{"compound": "ScMoO₄", "space_group": "Pbcn", "method": "r2SCAN0", "remark": "the magnetic order is undecided", "magnetic moment [Bohr magnetons per atom]": 0.00}
{"compound": "Bi24B2O39", "space_group": "P1", "method": "r2SCANh", "calculated Eg^dir [eV]": 3.55, "calculated band-gap energy (incl. SOC) [eV]": 3.15, "ρ_calc [g/cm3]": 8.99, "decomposition energy (negative if stable) [meV/atom]": 35}
{"compound": "triclinic bismuth nickel oxide", "method": "r2SCAN+U", "thermal-conductivity-weighted median phonon mean free path Λ50 at room temperature (Boltzmann transport, r2SCAN with Hubbard U) [nm]": 42.8, "four-phonon contribution to the total scattering rate of heat-carrying phonons at room temperature (BTE, r2SCAN+U) [%]": 6.4}
{"compound": "BaPr₃Ni₂O₈", "space_group": "Amm2", "method": "r2SCAN+U", "ρ_calc [g/cm3]": 7.14, "decomposition energy (negative if stable) [meV/atom]": 6}
{"compound": "Sc₂Zr₅O₁₃ (02-21)", "space_group": "R3", "method": "r2SCAN", "surface energy σ [J m⁻²]": 1.23}
{"compound": "LiTl(CN)4", "space_group": "P-43m", "method": "a calculation of effective masses (r2SCAN on HSE06's structure, without spin-orbit coupling)", "abs(Ec↑ − Ec↓) [eV]": 0.00, "vertical energy gap from the conduction band edge to the next band up [eV]": 0.41, "closest approach in energy of the top valence band to the next lower band around the VBM [eV]": 0.00, "smallest principal effective mass of holes [m0]": 5.74, "maximum eigenvalue of the hole effective-mass tensor [m0]": 5.74, "magnitude of the exchange splitting of the valence band edge [eV]": 0.00}
{"compound": "ordered MoTe₀.₅S₁.₅ (01-11)", "space_group": "P3m1", "method": "r2SCAN+rVV10", "remark": "may be polar", "surface energy σ [J m⁻²]": 1.14}
{"compound": "Cd3SeS2", "space_group": "Cc", "method": "r2SCAN", "magnetic moment [Bohr magnetons per atom]": 0.00}
{"compound": "La₄Ge₃", "space_group": "I-43d", "method": "HSE06", "formation energy from the elements [eV atom⁻¹]": -0.96}
{"compound": "BaPd₅Ge₃", "space_group": "Cmcm", "method": "r2SCAN", "r2SCAN logarithmically averaged phonon energy ħω_log [meV]": 11.6, "intrinsic London penetration depth calculated with r²SCAN [nm]": 73, "r2SCAN superconducting coherence length in the clean limit [nm]": 1777, "electron–phonon coupling constant times mean square phonon energy in r2SCAN [meV²]": 85}
{"compound": "Sc₅SbTe₄", "space_group": "I4/m", "method": "linear response in r2SCAN", "λep": 0.56}
{"compound": "Bi₃AlO₆ (110)", "space_group": "Cmc2₁", "method": "r2SCAN", "surface energy σ [J m⁻²]": 0.36}